First-principles data

At the r²SCAN level, Ti3Pt2Zn2 (space group Cmmm, #65) shows a sizes of spin moments (with spin-orbit coupling, Ti) of 0.68 μB.
At the HSE06 level, Cs3KMn2Cl8 (space group P-3m1) shows a sizes of the largest moments within atomic spheres (Mn) of 4.29 μB.
According to r2SCAN+rVV10, CsSrVS4 (space group P21/m) has an electron mass (along b) of 1.2 m_e, an electron mass (along a) of 2.8 m_e and an electron mass (normal to the ab plane) of 8.2 m_e.
According to r²SCAN, AgGa2Al9 (space group P4/mmm) has a unscreened plasma energy of free electrons of 9.62 eV, a least unscreened plasma energy over polarisations of 8.55 eV, a lowest plasmon of 15.07 eV, a plasmonic quality −ε1/ε2 at 633 nm of 3.0, a sunlight absorbed by an opaque piece of 8 % and a daylight through a 10 nm film of 10 %.
At the r²SCAN level, MnGeO (space group Pmn21, #31) shows a mean Bader basin volume (Mn) of 10.8 Å³, a mean Bader basin volume (Ge) of 18.5 Å³ and a mean Bader basin volume (O) of 12.2 Å³.
According to r²SCAN, PdPtCuSb (space group F-43m) has a mean Bader charge (Pd) of -0.27 e, a mean Bader charge (Pt) of -0.75 e, a mean Bader charge (Cu) of 0.31 e and a mean Bader charge (Sb) of 0.71 e.
At the r²SCAN level, LaY4Pd5 (space group P4/mmm, #123) shows a bulk modulus of 92 GPa.
At the r2SCAN+rVV10 level, C15H14N4O (space group P21) shows an energy above hull of 270 meV/atom, a cohesive energy of 5.01 eV/atom and a density of 1.35 g/cm³.
At the r2SCAN+U level, LuCrO4 (space group I4122, #98) shows a mean spins with what they induce (Cr) of 1 μB.
According to r2SCAN+U, Ba2CeCrO6 (space group I4/mmm) has an electrons per atom (filled shells, Cr 3d) of 3.9, a band centre from the valence band top (filled shells, Cr 3d) of -2.97 eV, an electrons per atom (filled shells, O 2p) of 5.0 and a band centre from the valence band top (filled shells, O 2p) of -2.33 eV.
At the HSE06 level, TlAg2SrCl8 (space group P2/m, #10) shows a computed least direct gap of 0.70 eV and a computed band gap with spin-orbit coupling of 0.66 eV.
According to r²SCAN, LiZr3Ir4 (space group I4/mmm, #139) has a colour CIELAB (L*) of 76, a colour CIELAB (a*) of 3, a colour CIELAB (b*) of 2 and a colour CIELAB (C*) of 4.
According to r²SCAN, Y3Rh2Ir (space group P4/mmm) has a states at Fermi level with spin-orbit coupling of 0.37 per eV per atom and a cohesive energy with spin-orbit coupling of 5.72 eV/atom.
At the HSE06 level, SrPd2F11 (space group I4/mcm, #140) shows a computed least direct gap of 0.21 eV.
According to r²SCAN, Ca2Zn7Al (space group P-4m2, #115) has a states at the Fermi level per eV per atom of its element (Ca 3d) of 0.59, a states at the Fermi level per eV per atom of its element (Zn 3d) of 0.008 and a states at the Fermi level per eV per atom of its element (Al 3p) of 0.48.
According to r²SCAN, FePt2Al4 (space group R-3m, #166) has a resistivity times mean free path along worst axis of 39.3 ×10⁻¹⁶ Ω m².
According to r²SCAN, Cu8ZnIn3 (space group R3m, #160) has a plasma frequency of 6.80 eV, a rms Fermi velocity of 9.06 ×10⁵ m/s, a resistivity times mean free path of 10.1 ×10⁻¹⁶ Ω m², a lowest plasma frequency of 6.76 eV, a highest plasma frequency of 6.88 eV and a resistivity times mean free path along best axis of 10.1 ×10⁻¹⁶ Ω m².
According to r2SCAN+rVV10, Cs2Rh3S4 (space group Fmmm, #69) has a distance to the next valence band of its spin of 0.02 eV.
At the r²SCAN level, La2Co3IrSi4 (space group P-4m2, #115) shows a log moment slope with log volume of 2.85 and a hydrostatic bulk modulus of 121 GPa.
At the r2SCAN+rVV10 level, Sr4Bi2Sb (space group I-42d, #122) shows a unscreened plasma energy of free electrons of 1.67 eV, a lowest plasmon of 11.86 eV, a sunlight absorbed by an opaque piece of 69 %, a daylight through a 10 nm film of 55 %, a width of hyperbolic range of 0.00 eV and a mean interband ε2 from 800 to 2500 nm of 8.1.
According to r2SCAN+rVV10 shifted to the HSE06 gap, Na6SrCl8 (space group Fm-3m, #225) has a refractive index at long wavelengths of 1.60, an electronic permittivity of 2.57, a refractive index at 589 nm of 1.62, a Abbe number of 48, an onset of direct absorption at 1 per μm of 6.60 eV and a computed onset above band gap of 0.01 eV.
According to r2SCAN+rVV10, Tl3Bi3USe8 (space group R-3m, #166) has an electrons per atom (filled shells, U 6d) of 2.3, an electrons per atom (filled shells, U 5f) of 2.9, a band centre from the valence band top (filled shells, U 5f) of -0.52 eV, an electrons per atom (filled shells, Se 4p) of 4.5 and a band centre from the valence band top (filled shells, Se 4p) of -2.34 eV.
According to r²SCAN, Y6AgAl3 (space group P21/m) has a magnetisation of 0.028 T and a spin polarisation at Fermi level of 8 %.
According to r²SCAN, Li2IrSi3 (space group P63/mmc) has an electrons per atom (filled shells, Ir 5d) of 8.2, a band centre from the Fermi level (filled shells, Ir 5d) of -3.22 eV, an electrons per atom (filled shells, Si 3p) of 3.0 and a band centre from the Fermi level (filled shells, Si 3p) of -4.07 eV.
According to r²SCAN, CrFeRh14 (space group P4/mmm) has a magnetic moment of 0.05 μB per atom.
According to r2SCAN shifted to the HSE06 gap, SrMgCu2H6 (space group C2/c, #15) has a computed onset above band gap of 0.08 eV, an onset of direct absorption at 10 per μm of 3.30 eV, a direct absorption at 589 nm of 0.00 per μm and an efficiency of an ideal solar cell 0.5 μm thick by direct absorption of 11.9 %.
According to r²SCAN, Ca2Bi2O7 (space group Imma, #74) has an electron density of states mass of 0.30 m_e, an effective density of conduction states at 300 K of 4e+18 per cm³, a distance to the next conduction band of 2.34 eV, a hole mass of 3.3 m_e, a hole density of states mass of 7.8 m_e and an effective density of valence states at 300 K of 5.4e+20 per cm³.
At the r2SCAN+rVV10 level, La6BiAs3P2 (space group C2/m, #12) shows a volume of 29.9 Å³ per atom.
According to r2SCAN+rVV10, Ag3I2Cl (space group P3m1, #156) has a mean Bader charge (Ag) of 0.41 e, a mean Bader charge (I) of -0.32 e and a mean Bader charge (Cl) of -0.59 e.
At the r²SCAN level, Sc5RuAl2 (space group Pbam, #55) shows an absorption of a small sphere in water (400 to 700 nm) of 16 μm²/μm³ and an absorption of a small sphere in water (700 to 1350 nm) of 5.1 μm²/μm³.
According to r²SCAN, FeNi2Ir (space group P4/mmm, #123) has an electrons per atom (filled shells, Fe 3d) of 6.5, a band centre from the Fermi level (filled shells, Fe 3d) of -3.59 eV, an electrons per atom (filled shells, Ni 3d) of 8.7, a band centre from the Fermi level (filled shells, Ni 3d) of -2.29 eV, an electrons per atom (filled shells, Ir 5d) of 8.2 and a band centre from the Fermi level (filled shells, Ir 5d) of -3.22 eV.
At the HSE06 level, BaSr2As4 (space group Fdd2) shows a computed band gap of 1.13 eV.